Calculated properties

the gas-phase ligand exchange RhCl(CO)2 + AlH3 → RhH(CO)2 + AlH2Cl by ωB97M-V//ωB97X-D3(BJ) (remark: not checked against measurements) -> reaction enthalpy at 298 K -82.6 kJ/mol, Gibbs energy of reaction at 100 °C and 1 bar -91.0 kJ/mol, Gibbs energy of reaction at 200 °C and 1 bar -93.4 kJ/mol, Gibbs energy of reaction at 300 °C and 1 bar -95.9 kJ/mol, Gibbs energy of reaction at 400 °C and 1 bar -98.5 kJ/mol
formation of RuH2(CH2CHCH2)2 from Ru(CH2CHCH2)2 and H2 by gas-phase oxidative addition by r²SCAN-D4//ωB97X-D3(BJ) (remark: the same calculation in ωB97M-V missed its lab check on transition metals' reaction enthalpies) -> reaction enthalpy at 298 K -110.5 kJ/mol
homogeneous gas-phase silylation step MoO2Br2 + SiH4 → MoO2(SiH3)Br + HBr by CCSD(T)//ωB97X-D3(BJ) (remark: not checked against measurements; a species has a lower, rearranged form) -> reaction enthalpy at 298 K 116.6 kJ/mol
gas-phase reaction S(OEt)2 → S(OH)(OEt) + C2H4 by ωB97M-V//PBE0-D3(BJ) (remark: not checked against measurements) -> reaction enthalpy at 298 K 70.6 kJ/mol, Gibbs energy of reaction at 298 K and 1 bar 22 kJ/mol, Gibbs energy of reaction at 500 K and 1 bar -13 kJ/mol, Gibbs energy of reaction at 700 K and 1 bar -48 kJ/mol
the gas-phase ligand exchange MoOCl4 + Zn(C2H5)2 → MoO(C2H5)Cl3 + Zn(C2H5)Cl by r²SCAN-D4//ωB97X-D3(BJ) (remark: not checked against measurements) -> reaction enthalpy at 298 K -80.7 kJ/mol
gas-phase reaction Zr(NiPr2)(OMe)3 → ZrH(OMe)3 + iPrN=CMe2 by ωB97M-V//PBE0-D3(BJ) (remark: not checked against measurements) -> reaction enthalpy at 298 K 163.2 kJ/mol, Gibbs energy of reaction at 298 K and 1 bar 110 kJ/mol, Gibbs energy of reaction at 500 K and 1 bar 71 kJ/mol, Gibbs energy of reaction at 700 K and 1 bar 31 kJ/mol
gas-phase reaction Ta(iPr)Cl4 → TaHCl4 + propene by r²SCAN-D4//PBE0-D3(BJ) (remark: not checked against measurements) -> reaction enthalpy at 298 K 112.0 kJ/mol
the gas-phase reaction Al(CH3CH(CH3)O)I2 → Al(CH3)I2 + CH3CHO by optB88-vdW//PBE0-D3(BJ) (remark: not checked against measurements) -> reaction enthalpy at 298 K 153.5 kJ/mol
gas-phase reaction Be(NEt2)2 → Be(NHEt)(NEt2) + C2H4 by ωB97M(2)//PBE0-D3(BJ) (remark: not checked against measurements) -> reaction enthalpy at 298 K 78.7 kJ/mol
the gas-phase reaction CdMe2 + HF → CdMeF + CH4 by PBE0-D3(BJ) (remark: not checked against measurements) -> reaction enthalpy at 298 K -81.2 kJ/mol, reaction entropy at 298 K and 1 bar -6 J/(mol K)
gas-phase reaction SiCl3N(CH3)2 → SiCl3NCH3 + CH3 by rev-vdW-DF2//PBE0-D3(BJ) -> reaction enthalpy at 298 K 354.3 kJ/mol
gas-phase insertion reaction of SiH2 with WF6 giving W(SiH2F)F5 by ωB97M-V//ωB97X-D3(BJ) (remark: this method missed its lab check on transition metals' reaction enthalpies) -> reaction enthalpy at 298 K -191.4 kJ/mol, Gibbs energy of reaction at 100 °C and 1 bar -142.4 kJ/mol, Gibbs energy of reaction at 200 °C and 1 bar -128.6 kJ/mol, Gibbs energy of reaction at 300 °C and 1 bar -114.7 kJ/mol, Gibbs energy of reaction at 400 °C and 1 bar -100.8 kJ/mol
gas-phase reaction W(O)HCl3 → WOCl2 + HCl by r²SCAN-D4//PBE0-D3(BJ) (remark: not checked against measurements; a ground state's spin is unsure) -> reaction enthalpy at 298 K 179.0 kJ/mol
the gas-phase protolysis Si(CH3)3(N(CH3)2) + CH3OH → Si(CH3)3(OCH3) + HN(CH3)2 by ωB97M-V//ωB97X-D3(BJ) -> reaction enthalpy at 298 K -50.1 kJ/mol, Gibbs energy of reaction at 100 °C and 1 bar -52.4 kJ/mol, Gibbs energy of reaction at 200 °C and 1 bar -53.0 kJ/mol, Gibbs energy of reaction at 300 °C and 1 bar -53.5 kJ/mol, Gibbs energy of reaction at 400 °C and 1 bar -53.9 kJ/mol
gas-phase reaction Mo(thd)3 + H2 → MoH(thd)2 + Hthd, thd: 2,2,6,6-tetramethyl-3,5-heptanedionato by r²SCAN-D4//PBE0-D3(BJ) (remark: not checked against measurements) -> reaction enthalpy at 298 K 208.4 kJ/mol
the gas-phase silylation CuI + SiH4 → Cu(SiH3) + HI by ωB97M-V//ωB97X-D3(BJ) (remark: not checked against measurements) -> reaction enthalpy at 298 K 106.7 kJ/mol, Gibbs energy of reaction at 100 °C and 1 bar 102.6 kJ/mol, Gibbs energy of reaction at 200 °C and 1 bar 101.2 kJ/mol, Gibbs energy of reaction at 300 °C and 1 bar 99.7 kJ/mol, Gibbs energy of reaction at 400 °C and 1 bar 98.2 kJ/mol
the gas-phase reaction SiMe3(OMe) + NH3 → SiMe2(NH2)(OMe) + CH4 by CCSD(T)//PBE0-D3(BJ) -> reaction enthalpy at 298 K -67.9 kJ/mol
gas-phase reaction SiH2(NHtBu)2 + H2O → SiH2(NHtBu)(OH) + tBuNH2 by ωB97M(2)//PBE0-D3(BJ) (remark: not checked against measurements) -> reaction enthalpy at 298 K -41.4 kJ/mol
gas-phase reaction CH3C(CH2)NCH2 → CH3CCH2 + CH2N by ωB97M(2)//PBE0-D3(BJ) (remark: not checked against measurements) -> reaction enthalpy at 298 K 362.5 kJ/mol
gas-phase ligand exchange Pt(CH3)3Cp + SiH2Cl2 → Pt(CH3)2CpCl + SiH2ClCH3 by PBE0-D3(BJ)//ωB97X-D3(BJ) (remark: not checked against measurements) -> reaction enthalpy at 298 K 14.5 kJ/mol
the gas-phase reaction AlH2F → AlF + H2 by RPBE//PBE0-D3(BJ) (remark: not checked against measurements) -> reaction enthalpy at 298 K 42.8 kJ/mol
the gas-phase reaction GaMe2(tBu) → GaHMe2 + Me2C=CH2 by PBE0-D3(BJ) (remark: not checked against measurements) -> reaction enthalpy at 298 K 90.2 kJ/mol, reaction entropy at 298 K and 1 bar 152 J/(mol K)
gas-phase reaction ZrBr4 + NH3 → ZrBr3(NH2) + HBr by ωB97M-V//PBE0-D3(BJ) (remark: not checked against measurements) -> reaction enthalpy at 298 K 73.0 kJ/mol, Gibbs energy of reaction at 298 K and 1 bar 62 kJ/mol, Gibbs energy of reaction at 500 K and 1 bar 54 kJ/mol, Gibbs energy of reaction at 700 K and 1 bar 44 kJ/mol
gas-phase reaction WF6 + Si(NH2)4 → W(NHSi(NH2)3)F5 + HF, second reactant: a molecular model of an amino group; surface modeled: silicon nitride by r²SCAN-D4//ωB97X-D3(BJ) (remark: not checked against measurements) -> reaction enthalpy at 298 K 41.7 kJ/mol
gas-phase reaction BeEt2 → BeHEt + C2H4 by CCSD(T)//PBE0-D3(BJ) (remark: not checked against measurements) -> reaction enthalpy at 298 K 120.0 kJ/mol
the gas-phase reaction MoHCp(CO)3 → MoHCp(CO)2 + CO by ωB97M-V//PBE0-D3(BJ) (remark: this method missed its lab check; a ground state's spin is unsure) -> reaction enthalpy at 298 K 201.5 kJ/mol
the gas-phase silylation SnCl2 + SiH4 → Sn(SiH3)Cl + HCl by ωB97M-V//ωB97X-D3(BJ) (remark: not checked against measurements) -> reaction enthalpy at 298 K 135.1 kJ/mol, Gibbs energy of reaction at 100 °C and 1 bar 129.6 kJ/mol, Gibbs energy of reaction at 200 °C and 1 bar 128.1 kJ/mol, Gibbs energy of reaction at 300 °C and 1 bar 126.5 kJ/mol, Gibbs energy of reaction at 400 °C and 1 bar 124.9 kJ/mol
gas-phase reaction Zr(iPr)(NMe2)3 → ZrH(NMe2)3 + propene by r²SCAN-D4//PBE0-D3(BJ) (remark: not checked against measurements) -> reaction enthalpy at 298 K 101.0 kJ/mol
gas-phase protolysis Rh(MeCp)(chd) + HCl → Rh(chd)Cl + MeCpH, MeCpH: 1-methylcyclopentadiene, chd: 1,3-cyclohexadiene by PBE0-D3(BJ)//ωB97X-D3(BJ) (remark: the same calculation in ωB97M-V missed its lab check on transition metals' reaction enthalpies) -> reaction enthalpy at 298 K 85.8 kJ/mol
gas-phase reaction TiCp2Cl2 + H2 → TiCp2HCl + HCl by PBE0-D3(BJ) (remark: not checked against measurements) -> reaction enthalpy at 298 K 101.3 kJ/mol, reaction entropy at 298 K and 1 bar 35 J/(mol K)
gas-phase oxidative addition TaHCp2 + H2 → TaH3Cp2 by r²SCAN-D4//ωB97X-D3(BJ) (remark: the same calculation in ωB97M-V missed its lab check on transition metals' reaction enthalpies; strong spin-orbit coupling is left out) -> reaction enthalpy at 298 K -115.0 kJ/mol
gas-phase reaction AlH2(CH3) → AlH(CH3) + H by ωB97M(2)//PBE0-D3(BJ) (remark: not checked against measurements) -> reaction enthalpy at 298 K 357.4 kJ/mol